Computed values

clean (010)-oriented NiSi surface (Pnma convention, b shorter than a and c), surface Si atom (bonded to 4 Ni and Si, and to Cl of the adsorbate; 0.1 Å above the adsorbate-free surface's top heavy atom) beside reacted SiH3Cl (split into SiH3 (on Ni and Si) and Cl (on Si)), 0.89 nm⁻² coverage / r2SCAN+rVV10 (remark: the thin slab distorts; the surface is metastable, as it has a lower form; other products may be lower) / Si-Ni bond length (min) 2.25 Å / length of the longest silicon–nickel bond 2.44 Å / d_Si-Si 2.46 Å / substrate–adsorbate bond distance d(Si–Cl) 2.11 Å